DFT results

With PET-OMat-S (machine-learned potential), we obtain for CaSr3S4 [P4/mmm] a bulk modulus K of 50 GPa. Calculations on CaPb4S5 [Immm] with DFT (PBEsol) yield a bulk modulus K of 60 GPa. Calculations on LaCuRhGe2 [I-4m2] with PET-OMat-S (machine-learned potential) yield a bulk modulus K of 99 GPa. Calculations on CdHgZn5Se7 [R3m] with MACE-MPA-0+D3(BJ) (machine-learned potential) yield a bulk modulus K of 58 GPa. Calculations on MgCaTe2 [P4/mmm] with HISS yield a bulk modulus K of 45 GPa. With DFT (PBEsol), we obtain for cubic gallium nitride a bulk modulus K of 188 GPa. Experimentally, GaN (hexagonal, P63mc) has a bulk modulus of 188 GPa. With DFT (PBEsol), we obtain for Ca2Al3 [Immm] a bulk modulus K of 48 GPa. With DFT (PBEsol), we obtain for Ca2OsO6 [P-3] a bulk modulus K of 83 GPa. With GFN1-xTB (tight binding), we obtain for Ga3AlSbAs3 [P3m1] a bulk modulus K of 58 GPa. Calculations on AgLaPt [P4/nmm] with MACE-MPA-0 (machine-learned potential) yield a bulk modulus K of 77 GPa. Calculations on BaSrHf3O8 [Cm] with DFT (PBEsol) yield a bulk modulus K of 113 GPa. With HSE06 hybrid DFT, we obtain for NbVN [P4/nmm] a bulk modulus K of 297 GPa. With DFT (PBEsol), we obtain for ZnSc2O4 [Fd-3m] a bulk modulus K of 162 GPa. With DFT (PBEsol), we obtain for ZrVAs2 [P63mc] (remark: not the ground state) a bulk modulus K of 124 GPa. Calculations on CaYS2 [R-3m] with DFT (PBEsol) yield a bulk modulus K of 80 GPa. Calculations on Mg2CdZnO4 [P4mm] with BLYP yield a bulk modulus K of 101 GPa. With HSE06 hybrid DFT, we obtain for Ta2Pd [P4/nmm] a bulk modulus K of 210 GPa. With PET-MAD-S 1.6 (machine-learned potential), we obtain for Sn3Si7 [Imm2] a bulk modulus K of 69 GPa. Calculations on YZrO2 [P4/mmm] with MACE-MPA-0 (machine-learned potential) yield a bulk modulus K of 179 GPa. Calculations on Y3MoO6 [R-3] with CHGNet 0.3.0 (machine-learned potential) yield a bulk modulus K of 111 GPa. Calculations on CsNa2InCl6 [R3] with HISS yield a bulk modulus K of 15 GPa. With DFT (PBEsol), we obtain for GaAl2B2N5 [Imm2] a bulk modulus K of 250 GPa. Calculations on Cd2Zn4S3Te3 [P3m1] with DFT (PBEsol) yield a bulk modulus K of 55 GPa. With DFT (PBEsol), we obtain for Rb2TaSCl5 [I4mm] a bulk modulus K of 13 GPa.